Computed values

When tetragonal As4 Br2 F4 Ir4 Sr5 (No. 107) is calculated with r2SCAN+rVV10, the density is 7.79 g/cm³, the energy above competing phases is 84 meV/atom, the cohesive energy is 5.15 eV/atom and the states at Fermi level is 0.20 per eV per atom.
We ran r2SCAN+rVV10 on tetragonal As1 In1 (No. 136) and found that its density is 5.31 g/cm³ and its cohesive energy is 3.13 eV/atom. When As1 In1 (F-43m) is measured, the density is 5.61 g/cm³. When As1 In1 (zinc blende, F-43m) is measured, the cohesive energy is 549 kJ/mol.
We ran HSE on monoclinic Ge7 O16 Pb1 (No. 3) and found that its density is 4.14 g/cm³ and its energy above competing phases is 72 meV/atom.
We ran r²SCAN on monoclinic K2 O5 Th2 (No. 12) and found that its density is 5.74 g/cm³, its energy above competing phases is 108 meV/atom and its cohesive energy is 6.25 eV/atom.
We ran PBE0 on CaNdNiTaO6 (Pc) and found that its density is 7.16 g/cm³ and its energy above competing phases is -4 meV/atom.
We ran r²SCAN on Sr2Ce2O5 (Cmcm) and found that its density is 5.82 g/cm³, its energy above competing phases is 36 meV/atom and its cohesive energy is 6.18 eV/atom.
We ran r²SCAN on hexagonal Co3 Sc2 Si1 (No. 194) and found that its density is 5.91 g/cm³, its energy above competing phases is 14 meV/atom, its cohesive energy is 4.98 eV/atom and its states at Fermi level is 0.68 per eV per atom.
We ran r²SCAN on triclinic Ce1 Hf6 N3 O9 (No. 1) and found that its density is 9.69 g/cm³, its energy above competing phases is 75 meV/atom and its cohesive energy is 7.54 eV/atom.
We ran r²SCAN on Th3P4-type Zr<sub>3</sub>N<sub>4</sub> and found that its density is 7.04 g/cm³, its energy above competing phases is 61 meV/atom and its cohesive energy is 6.91 eV/atom. In the lab, it shows a density of 7.15 g/cm³ (cubic (c-Zr3N4)).
We ran r²SCAN on Fe2Pt (C2/m) and found that its density is 12.69 g/cm³, its energy above competing phases is 38 meV/atom, its cohesive energy is 5.21 eV/atom and its states at Fermi level is 0.52 per eV per atom.
We ran r2SCAN+rVV10 on trigonal B1 Ga3 Se6 (No. 157) and found that its density is 4.67 g/cm³, its energy above competing phases is 81 meV/atom and its cohesive energy is 3.63 eV/atom.
When monoclinic K1 O40 Pb7 Tc1 Ti15 (No. 8) is calculated with r2SCANh, the density is 5.55 g/cm³.